Computed values

Cu2RhZn5 [No. 12], neutral Zn vacancy (V(Zn)) (next to 4 Cu, 2 Rh and 6 Zn), supercell size: 32 atoms, reference: pure elements; r2SCAN meta-GGA; defect formation energy: 1.17 eV
Al9MoNbTa [No. 8], neutral Al vacancy (V(Al)) (next to 8 Al, 1 Mo and 3 Nb), supercell size: 36 atoms, reference: pure elements; r2SCAN meta-GGA; defect formation energy: 2.00 eV
Sc4Sn3 [No. 220], neutral Sc self-interstitial (Sc(i)), tin-rich, 28 atoms/cell; DFT-LDA (remark: doubtful: it includes the strain energy of another functional's geometry); defect formation energy: 2.93 eV
MoNi3 [No. 194], neutral Mo vacancy (V(Mo)), nickel-rich, 24 atoms/cell; GGA-PBEsol; defect formation energy: 0.97 eV
O4TaV [No. 13], neutral vanadium-on-Ta antisite defect, supercell size: 24 atoms, reference: pure elements; r2SCAN+D3(BJ); defect formation energy: 2.17 eV
Ba2MgSr [No. 99], neutral Ba vacancy (V(Ba)) (13-fold site), supercell size: 32 atoms, reference: pure elements; r2SCAN meta-GGA; defect formation energy: 1.42 eV
ZrCo4Au [F-43m], neutral Co-on-Au antisite, 24-atom cell, from the pure elements; GGA-PBEsol; defect formation energy: 0.70 eV
SnGe3 [Pmm2], neutral Sn vacancy, 32-atom cell, Sn-rich; HSE06 hybrid DFT (remark: doubtful: it includes the strain energy of another functional's geometry); defect formation energy: 2.49 eV
Hf3S4Se4Ta [No. 8], neutral Se vacancy (V(Se)) (site 4 of 4), supercell size: 24 atoms, reference: pure elements; r2SCAN+D3(BJ); defect formation energy: 3.99 eV
Ag2IrZn5 [No. 12], neutral Ag-on-Ir antisite defect (Ag(Ir)), supercell size: 32 atoms, reference: pure elements; r2SCAN meta-GGA; defect formation energy: 1.02 eV
D019 Mg3Y [No. 194], neutral H in an interstitial position (H(i)), yttrium-rich, 24 atoms/cell; HSE06 hybrid DFT (remark: doubtful: it includes the strain energy of another functional's geometry); defect formation energy: -0.51 eV
AlClS [No. 11], neutral S-on-Cl antisite defect (S(Cl)), supercell size: 48 atoms, reference: pure elements; rVV10; defect formation energy: 2.65 eV
As2BGa [No. 42], neutral Ga-on-B antisite defect (Ga(B)) (site 1 of 2), supercell size: 32 atoms, reference: pure elements; SCAN (remark: doubtful: it includes the strain energy of another functional's geometry); defect formation energy: -0.56 eV
Ba3Nb2O9Y [No. 164], neutral Y self-interstitial (Y(i)), supercell size: 30 atoms, reference: pure elements; GGA-PBEsol; defect formation energy: 4.46 eV
Cs2O3Sn2 [No. 166], neutral O vacancy (V(O)), supercell size: 28 atoms, reference: pure elements; GGA-PBEsol; defect formation energy: 3.86 eV
Ti2RuB2 [P4/mbm], neutral Ti vacancy, 30-atom cell, from the pure elements; MS0 (remark: doubtful: it includes the strain energy of another functional's geometry); defect formation energy: 5.38 eV
Mo2TaW [No. 123], neutral Ta-on-W antisite defect (Ta(W)), supercell size: 32 atoms, reference: pure elements; HSE06 hybrid DFT (remark: doubtful: it includes the strain energy of another functional's geometry); defect formation energy: -0.34 eV
Ag10In3Sb2Sn [No. 6], neutral In-on-Ag antisite defect (In(Ag)) (site 3 of 10), supercell size: 32 atoms, reference: pure elements; vdW-DF-cx (remark: doubtful: it includes the strain energy of another functional's geometry); defect formation energy: 0.26 eV
BeF3Rb [No. 19], neutral H in an interstitial position (H(i)), supercell size: 40 atoms, reference: pure elements; r2SCAN meta-GGA; defect formation energy: 2.38 eV
In5Ga2As7 [R3m], neutral In vacancy (site 2 of 5), 42-atom cell, from the pure elements; r2SCAN meta-GGA; defect formation energy: 3.65 eV
LaYBC2 [I4mm], neutral La-on-Y antisite, 25-atom cell, from the pure elements; optB88-vdW (remark: doubtful: it includes the strain energy of another functional's geometry); defect formation energy: 0.29 eV
GaPd6Zr [No. 123], neutral Pd vacancy (V(Pd)) (next to 8 Pd and 4 Zr), supercell size: 32 atoms, reference: pure elements; PET-OMat-S (machine-learned potential); defect formation energy: 1.92 eV
CHf2Sb [No. 194], neutral C vacancy (V(C)), supercell size: 32 atoms, reference: pure elements; MS0 (remark: doubtful: it includes the strain energy of another functional's geometry); defect formation energy: 2.89 eV
Pt3S2Se2Te2 [P3m1], neutral Te-on-Pt antisite (next to 3 S and 3 Se), 36-atom cell, from the pure elements; HSE06+D3(BJ) (remark: doubtful: it includes the strain energy of another functional's geometry); defect formation energy: 1.50 eV
Cu3MoTe4 [No. 215], neutral Cu self-interstitial (Cu(i)), supercell size: 32 atoms, reference: pure elements; PET-MAD-S 1.6 (machine-learned potential); defect formation energy: 0.50 eV
AuCuMg4Rh2 [No. 166], neutral Cu vacancy (V(Cu)), supercell size: 32 atoms, reference: pure elements; GGA-PBEsol; defect formation energy: 0.49 eV
NiSnTe4 [P2/m], neutral Te vacancy (next to 2 Ni), 24-atom cell, from the pure elements; GGA-PBEsol; defect formation energy: 0.79 eV
Al2InSb3 [No. 6], neutral In-on-Al antisite defect (In(Al)) (site 1 of 4), supercell size: 48 atoms, reference: pure elements; PET-OMat-S (machine-learned potential); defect formation energy: 0.12 eV
Sb4Te7Y [No. 164], neutral Te vacancy (V(Te)) (site 1 of 4), supercell size: 36 atoms, reference: pure elements; r2SCAN+D3(BJ); defect formation energy: 0.76 eV
PdTe4Ti [No. 164], neutral Te-on-Pd antisite defect (Te(Pd)), supercell size: 24 atoms, reference: pure elements; HSE06 hybrid DFT (remark: doubtful: it includes the strain energy of another functional's geometry); defect formation energy: 2.25 eV
NaBe4As3 [P4/mmm], neutral H interstitial, 64-atom cell, from the pure elements; r2SCAN+D3(BJ) (remark: doubtful: it includes the strain energy of another functional's geometry); defect formation energy: 2.34 eV
BiCa2O6Ta [No. 148], neutral Ca vacancy (V(Ca)), supercell size: 30 atoms, reference: pure elements; LAK (remark: doubtful: it includes the strain energy of another functional's geometry); defect formation energy: 7.17 eV